Simulation summary

formula & system & method & remark & result \\
\hline
HfO$_{2}$(-111) (monoclinic, hydroxylated, 2.3 terminal OH + 2.3 bridging OH + 2.3 H$_{2}$O per nm²) & C atom (bonded to H and 2 C; one of 5 alike) of intact adsorbed aniline, coverage 0.76 per nm² & HSE06 ΔSCF on r2SCAN+rVV10 geometries & not checked against measurements & C 1s XPS binding-energy shift w.r.t. C bonded to H and 2 C in gas-phase benzenamine, averaged over 5 such atoms -0.05 eV \\
hydroxylated α-cristobalite SiO$_{2}$(101) (single silanols, 4.9 OH/nm²) & C atom (in C10H24N3O3W; bonded to N and 3 C; one of 2 alike) of the adsorbed product of the step O-W(NtBu)2(NMe2)* + O3 → O-W(NtBu)2(NMeCH2-OOOH)* (earlier: W(NtBu)2(NMe2)2 binds at O-H and loses NMe2 as HNMe2), coverage 0.61 per nm² & PBEsol ΔSCF on r2SCAN+rVV10 geometries & not checked against measurements; the product may have lower forms & core-level C 1s binding-energy shift (relative to C bonded to N and 3 C in gaseous W(NtBu)2(NMe2)2) 0.32 eV \\
clean (0001)-oriented α-Al$_{2}$O$_{3}$ surface & C atom (bonded to 3 H and N) of intact adsorbed HNEtMe, coverage 0.73 per nm² & r2SCAN ΔSCF on r2SCAN+rVV10 geometries & not checked against measurements & core-level C 1s binding-energy shift (relative to C bonded to 3 H and N in gaseous HNEtMe) 0.21 eV; initial-state part of the C 1s shift (relative to C bonded to 3 H and N in gaseous HNEtMe) 1.16 eV; final-state (screening) part of the C 1s shift (relative to C bonded to 3 H and N in gaseous HNEtMe) -0.95 eV \\